Within DFT-r2SCAN, a Re_Hf center in monoclinic HfO2 in #14 (total magnetic moment 1 μB for q = -4 and 0 μB for q = -5) (remark: an unsure charge correction; the host also self-traps holes; such energies were too low in their lab check) is found to have a vertical emission energy if radiative (hole capture at charge -5) of 3.52 eV. A P_O center in α-quartz SiO2 in #154 (total spin moment of 1 μB in the +4 charge state and 0 μB in the +3 charge state, with a metastable structure in the +4 charge state) was studied in DD-r2SCAN (remark: it has rearranged away from the named sites; one charge is never the lowest (negative U); an unsure charge correction; such values missed their lab check), where its vertical emission energy if radiative (electron capture at charge +4) equals 5.39 eV and its vertical photoionization energy (hole release from charge +4) equals 5.19 eV. Within DFT-HSE06, a Rh_Si center in beta-Si3N4 (total magnetic moment 0 μB for q = +1 and 1 μB for q = 0) (remark: such energies were too low in their lab check) is found to have a vertical emission energy if radiative (electron capture at charge +1) of 3.94 eV, a vertical photoionization energy (electron release from charge 0) of 5.34 eV, a vertical emission energy if radiative (hole capture at charge 0) of 0.43 eV and a vertical photoionization energy (hole release from charge +1) of 1.83 eV. A Te_O center in monoclinic ZrO2 (O site type: 4 × Zr at mean 2.21 Å, spin polarization 0 μB at q = +4 and 1 μB at q = +3) was studied in DFT-HSE06 (remark: it has rearranged away from the named sites; one charge is never the lowest (negative U); an unsure charge correction; such energies were too low in their lab check), where its vertical emission energy if radiative (electron capture at charge +4) equals 0.91 eV and its vertical photoionization energy (electron release from charge +3) equals 3.74 eV. A N_Si center in diamond cubic Si (total magnetic moment 0 μB for q = +1 and 1 μB for q = 0) was studied in DFT-r2SCAN (remark: such energies were too low in their lab check), where its vertical emission energy if radiative (electron capture at charge +1) equals 0.34 eV and its vertical photoionization energy (hole release from charge +1) equals 0.43 eV. A Ni_In center in c-In2O3 (In site type: 6 × O at mean 2.18 Å, spin polarization 0 μB at q = +1 and 1 μB at q = 0) was studied in DFT-r2SCAN (remark: the host also self-traps holes; such energies were too low in their lab check), where its vertical emission energy if radiative (hole capture at charge 0) equals 0.10 eV. A P_O center in alpha-Al2O3 (total spin moment of 1 μB in the +2 charge state and 0 μB in the +1 charge state, with a metastable structure in the +1 charge state) was studied in DFT-HSE06 (remark: one charge is never the lowest (negative U); such energies were too low in their lab check), where its vertical emission energy if radiative (electron capture at charge +2) equals 3.78 eV, its vertical photoionization energy (electron release from charge +1) equals 6.73 eV, its vertical emission energy if radiative (hole capture at charge +1) equals 1.38 eV and its vertical photoionization energy (hole release from charge +2) equals 4.34 eV. A Ca_Ga-H_i pair in wurtzite GaN (total magnetic moment 1 μB for q = +1 and 0 μB for q = 0) was studied in DD-r2SCAN (remark: such values missed their lab check), where its vertical emission energy if radiative (electron capture at charge +1) equals 2.68 eV and its vertical photoionization energy (hole release from charge +1) equals 1.01 eV. A Mg_Hf center in ordered Hf0.5Zr0.5O2 in #7 (total magnetic moment 1 μB for q = -1 and 0 μB for q = -2) was studied in DFT-r2SCAN (remark: one charge is never the lowest (negative U); such energies were too low in their lab check), where its vertical emission energy if radiative (electron capture at charge -1) equals 2.89 eV. Li on Zn's site next to interstitial H in InGaZnO4 in P2/m (with its cations ordered, net spin 1 μB at charge +1 and 0 μB at charge 0) was studied in DFT-HSE06 (remark: such energies were too low in their lab check), where its vertical emission energy if radiative (electron capture at charge +1) equals 1.71 eV and its vertical photoionization energy (hole release from charge +1) equals 1.31 eV.